Calculated properties

compound	space group	system	functional	result	experiment
monoclinic SnTi₂O₆	P2/c, no. 13	-	r2SCAN+rVV10	calculated density 5.37 g/cc; ΔE vs. competing phases 13 meV/atom; cohesive energy per atom 6.27 eV per atom	-
monoclinic FeMgCuO₃	C2/m, no. 12	-	r2SCAN+U	calculated density 4.94 g/cc; ΔE vs. competing phases 31 meV/atom	-
monoclinic Au₃PdV	Cm, no. 8	-	r2SCAN meta-GGA	calculated density 15.21 g/cc; ΔE vs. competing phases -16 meV/atom; cohesive energy per atom 3.98 eV per atom; density of states at the Fermi level 0.39 per eV per atom	-
cubic NiCo	Fd-3m, no. 227	-	r2SCAN meta-GGA	calculated density 9.21 g/cc; ΔE vs. competing phases 43 meV/atom; cohesive energy per atom 4.67 eV per atom; density of states at the Fermi level 0.98 per eV per atom	-
trigonal SnTiSc₂O₆	P-3c1, no. 165	-	r2SCAN+rVV10	calculated density 4.29 g/cc; ΔE vs. competing phases 30 meV/atom; cohesive energy per atom 6.62 eV per atom	-
SrMo2O4	P4/mmm	-	r2SCAN meta-GGA	calculated density 6.57 g/cc; ΔE vs. competing phases 87 meV/atom; cohesive energy per atom 5.78 eV per atom; density of states at the Fermi level 0.43 per eV per atom	-
rhombohedral SnGe₂Sb	R-3m, no. 166	-	r2SCAN+rVV10	calculated density 5.62 g/cc; ΔE vs. competing phases 68 meV/atom; cohesive energy per atom 3.54 eV per atom; density of states at the Fermi level 0.04 per eV per atom	-
orthorhombic ordered Hg₀.₂₅Zn₀.₇₅S	Pmn2₁, no. 31	-	r2SCAN meta-GGA	calculated density 5.19 g/cc; ΔE vs. competing phases 16 meV/atom; cohesive energy per atom 2.87 eV per atom	-
RuCu3Si3	P1	-	r2SCAN meta-GGA	calculated density 6.95 g/cc; ΔE vs. competing phases 80 meV/atom; cohesive energy per atom 4.77 eV per atom; density of states at the Fermi level 0.19 per eV per atom	-
monoclinic Sr₂TeO₅	P2₁/c, no. 14	-	r2SCAN meta-GGA	calculated density 5.40 g/cc; ΔE vs. competing phases -1 meV/atom; cohesive energy per atom 4.84 eV per atom	-
monoclinic RuBiO₄	C2/c, no. 15	-	r2SCAN meta-GGA	calculated density 8.35 g/cc; ΔE vs. competing phases -25 meV/atom; cohesive energy per atom 4.52 eV per atom	-
Ba2MoO4	Immm	-	r2SCAN+U	calculated density 6.52 g/cc; ΔE vs. competing phases 14 meV/atom; density of states at the Fermi level 0.11 per eV per atom	-
Zr3Ti2Mn3	P6/mmm	no spin	r2SCAN meta-GGA	calculated density 6.85 g/cc; cohesive energy per atom 4.45 eV per atom; density of states at the Fermi level 0.88 per eV per atom	-
BaMnO3	P-6m2	-	r2SCAN meta-GGA	calculated density 6.18 g/cc; ΔE vs. competing phases 5 meV/atom; cohesive energy per atom 5.37 eV per atom	BaMnO3 (β, hexagonal, P63/mmc): density = 6.11 g/cm³ (X-ray density)
hexagonal MnTiSc₃P₅	P6₃mc, no. 186	-	r2SCAN+rVV10	calculated density 3.78 g/cc; cohesive energy per atom 5.22 eV per atom; density of states at the Fermi level 0.521 per eV per atom	-
orthorhombic BiPtSrCs₃	Pmn2₁, no. 31	-	r2SCAN meta-GGA	calculated density 5.64 g/cc; ΔE vs. competing phases 121 meV/atom; cohesive energy per atom 2.48 eV per atom	-
tetragonal Sr₂SbF	P4₂/mmc, no. 131	-	r2SCAN meta-GGA	calculated density 4.30 g/cc; ΔE vs. competing phases 142 meV/atom; cohesive energy per atom 4.01 eV per atom	-
tetragonal BiCdNa	P4/nmm, no. 129	-	r2SCAN+rVV10	calculated density 6.72 g/cc; ΔE vs. competing phases 12 meV/atom; cohesive energy per atom 1.99 eV per atom; density of states at the Fermi level 0.00 per eV per atom	-
tetragonal PdFe₂S₄	I4/m, no. 87	-	r2SCAN+rVV10	calculated density 3.94 g/cc; ΔE vs. competing phases 129 meV/atom; cohesive energy per atom 4.20 eV per atom	-
monoclinic SnFeMnSe₃	C2/m, no. 12	-	r2SCAN+rVV10	calculated density 5.05 g/cc; ΔE vs. competing phases 100 meV/atom; cohesive energy per atom 3.82 eV per atom; density of states at the Fermi level 0.07 per eV per atom	-
ZrMoO4	I41md	-	r2SCAN meta-GGA	calculated density 5.73 g/cc; ΔE vs. competing phases 121 meV/atom; cohesive energy per atom 6.59 eV per atom; density of states at the Fermi level 0.18 per eV per atom	-
orthorhombic AlScP₂	Pnma, no. 62	-	r2SCAN+rVV10	calculated density 2.76 g/cc; ΔE vs. competing phases 278 meV/atom; cohesive energy per atom 4.70 eV per atom	-
NaBa2B17C	Cm	-	r2SCAN meta-GGA	calculated density 3.67 g/cc; cohesive energy per atom 5.99 eV per atom	-
MoMn4C2	Cmcm	-	r2SCAN meta-GGA	calculated density 6.64 g/cc; ΔE vs. competing phases 110 meV/atom; cohesive energy per atom 4.81 eV per atom; density of states at the Fermi level 0.59 per eV per atom	-
orthorhombic MoYb₂N₄	Fddd, no. 70	-	r2SCAN meta-GGA	calculated density 8.30 g/cc; ΔE vs. competing phases 35 meV/atom; cohesive energy per atom 5.21 eV per atom	-
orthorhombic Sn₂Al₂BeN₄	Pmc2₁, no. 26	-	r2SCAN+rVV10	calculated density 5.25 g/cc; ΔE vs. competing phases 61 meV/atom; cohesive energy per atom 5.09 eV per atom; density of states at the Fermi level 0.08 per eV per atom	-
monoclinic SnCo₃Fe₂	C2/m, no. 12	-	r2SCAN meta-GGA	calculated density 8.81 g/cc; ΔE vs. competing phases 212 meV/atom; cohesive energy per atom 4.40 eV per atom; density of states at the Fermi level 0.59 per eV per atom	-
ZnPdV2O6	Cm	-	r2SCAN+U	calculated density 5.32 g/cc; ΔE vs. competing phases 45 meV/atom; density of states at the Fermi level 0.12 per eV per atom	-
AuCrTiMoO6	Pmmm	-	r2SCAN+U	calculated density 6.28 g/cc; ΔE vs. competing phases 247 meV/atom	-
orthorhombic Ta₄B₃	Cmcm, no. 63	NSP calculation	r2SCAN meta-GGA	calculated density 14.63 g/cc; cohesive energy per atom 7.96 eV per atom; density of states at the Fermi level 0.211 per eV per atom	-
monoclinic Zn₂NiSr₃Sb₄	P2₁/m, no. 11	NSP calculation	r2SCAN meta-GGA	calculated density 5.71 g/cc; cohesive energy per atom 3.07 eV per atom; density of states at the Fermi level 0.277 per eV per atom	-
Ga3Ge2	C2/m	-	r2SCAN meta-GGA	calculated density 5.59 g/cc; ΔE vs. competing phases 51 meV/atom; cohesive energy per atom 3.20 eV per atom; density of states at the Fermi level 0.16 per eV per atom	-